First-principles data

## YFe₆Ga₆ [Immm]
DFT (r2SCAN) results
11 component of the elastic stiffness tensor in Voigt notation: 242 GPa
12 component of the elastic stiffness tensor in Voigt notation: 60.8 GPa
13 component of the elastic stiffness tensor in Voigt notation: 84.6 GPa
22 component of the elastic stiffness tensor in Voigt notation: 261 GPa
23 component of the elastic stiffness tensor in Voigt notation: 48.3 GPa
33 component of the elastic stiffness tensor in Voigt notation: 249 GPa

## BeCdGe₂P₄ [I4̄]
DFT (r2SCAN) results
11 component of the elastic stiffness tensor in Voigt notation: 129 GPa
12 component of the elastic stiffness tensor in Voigt notation: 55.8 GPa
13 component of the elastic stiffness tensor in Voigt notation: 57.9 GPa
33 component of the elastic stiffness tensor in Voigt notation: 132 GPa
44 component of the elastic stiffness tensor in Voigt notation: 65.0 GPa
66 component of the elastic stiffness tensor in Voigt notation: 63.6 GPa

## BiAuO₃ [Pnma]
r2SCAN+rVV10 results
11 component of the elastic stiffness tensor in Voigt notation: 85.9 GPa
12 component of the elastic stiffness tensor in Voigt notation: 54.8 GPa
13 component of the elastic stiffness tensor in Voigt notation: 24.3 GPa
22 component of the elastic stiffness tensor in Voigt notation: 169 GPa
23 component of the elastic stiffness tensor in Voigt notation: 41.5 GPa
33 component of the elastic stiffness tensor in Voigt notation: 142 GPa

## Ba₈PtAu₃ [C222]
DFT (r2SCAN) results
44 component of the elastic stiffness tensor in Voigt notation: 6.9 GPa
55 component of the elastic stiffness tensor in Voigt notation: 9.0 GPa
66 component of the elastic stiffness tensor in Voigt notation: 6.9 GPa